First-principles data

## TiGeF6 (R-3)
HSE results
calculated electronic band gap: 5.16 eV

## Na2CeO3 (sodium cerate) (C2/c)
HSE results
calculated electronic band gap: 4.47 eV

## CuBe4Zn3P5 (Imm2)
HSE results
calculated electronic band gap: 1.04 eV

## La2SiN2S2 (P-1)
r2SCAN+rVV10 results
calculated electronic band gap: 2.84 eV

## PdTiS2 (P3m1)
r2SCAN+rVV10 results
calculated electronic band gap: 0.12 eV

## Ti2VCN2 (I4/mmm)
r²SCAN results
calculated electronic band gap: 0.00 eV

## Sr3RuO5 (P4/mbm)
HSE results
calculated electronic band gap: 1.37 eV

## Fr2AgAlF6 (R-3m)
HSEsol results
calculated electronic band gap: 5.17 eV

## Ba2LaSc2AlO8 (Pmc21)
HSE results
calculated electronic band gap: 5.00 eV

## MgB50C2 (P-4)
r²SCAN results
calculated electronic band gap: 1.62 eV

## Ba4Ag2PbBi2Te6 (R-3m)
HSE06 with spin-orbit coupling results
calculated electronic band gap: 0.36 eV

## CaSnO2(C2O4) (Cmmm)
r²SCAN results
calculated electronic band gap: 2.60 eV

## V2O5 (vanadium pentoxide) (Fdd2)
GW (G0W0@r2SCAN) results
calculated electronic band gap: 4.64 eV
measured: V2O5 (Pmmn): band gap = 2.2 eV

## Sc2IrO5 (Cc)
HSE results
calculated electronic band gap: 0.96 eV

## Ca7La2Y2O9 (I4/mmm)
r²SCAN results
calculated electronic band gap: 0.00 eV

## Lu3NiFe2O9 (Cc)
r2SCAN+U results
calculated electronic band gap: 0.00 eV

## Bi2RuO6 (C2/c)
HSE results
calculated electronic band gap: 1.71 eV

## K3Mg3Mn2Zn7P9 (Cm)
HSE results
calculated electronic band gap: 1.51 eV

## PtSb4Si4Te11 (P1)
HSE results
calculated electronic band gap: 0.27 eV

## InGaSe2 (R3m)
HSE results
calculated electronic band gap: 1.27 eV

## Ni3GeS5 (P-3m1)
r2SCAN+rVV10 results
calculated electronic band gap: 0.05 eV

## AlHfF7 (P21/c)
r2SCAN+rVV10 results
calculated electronic band gap: 7.39 eV

## Ni3GaP3 (Cm)
r2SCAN+rVV10 results
calculated electronic band gap: 0.00 eV

## Cd4P2I3 (Pa-3)
r²SCAN results
calculated electronic band gap: 2.18 eV

## tetragonal molybdenum dioxide
r2SCAN+U results
calculated electronic band gap: 0.00 eV

## SiSeF8 (P-1)
r2SCAN+rVV10 results
calculated electronic band gap: 6.17 eV

## Ba2Al2Se5 (I-42m)
r²SCAN results
calculated electronic band gap: 2.24 eV

## AlBSF4 (P21/c)
r2SCAN+rVV10 results
calculated electronic band gap: 4.62 eV

## Sr2Sc2O5 (P21/c)
r2SCAN+rVV10 results
calculated electronic band gap: 4.69 eV

## NdRu2O5 (P2/c)
r²SCAN results
remark: 4f levels left out
calculated electronic band gap: 0.00 eV

## BaYAuSe3 (Cmcm)
HSE results
calculated electronic band gap: 1.94 eV

## La2V2Ge3 (Cmcm)
r²SCAN results
calculated electronic band gap: 0.00 eV